DFT results

LAK on r2SCAN geometries gives a Zn atom (neighbours O at 1.88, 1.89, 1.96 and 2.26 Å; nearest metal Ga at 2.83 Å; 3.77 Å from the defect) at interstitial H (charge +1; as a hydroxyl; nearest metals Ga at 2.2 Å, Zn at 2.3 Å, Zn at 2.4 Å, In at 3.1 Å and Ga at 3.1 Å) in reduced-density amorphous InGaZnO4 (ρ = 4.75 g cm⁻³) (remark: such values missed their lab check; a learned potential made the glass; includes a lasting rearrangement of the glass) a ⁶⁷Zn NMR quadrupolar coupling parameter C_Q of 37.4 MHz and an EFG asymmetry parameter η of 0.27.
r2SCAN predicts that a Zn atom (neighbours O at 1.93, 1.95, 1.97 and 2.16 Å; nearest metal Zn at 2.98 Å; 2.23 Å from the defect) at interstitial H (charge +1; as a hydroxyl; nearest metals Zn at 2.2 Å, Zn at 2.3 Å, In at 2.7 Å, In at 2.8 Å and Zn at 2.9 Å) in amorphous In-Zn mixed oxide with a molar In-to-Zn ratio of 1:3 (remark: such values missed their lab check; a learned potential made the glass) has a ⁶⁷Zn NMR quadrupolar coupling parameter C_Q of 24.1 MHz and an EFG asymmetry parameter η of 0.54.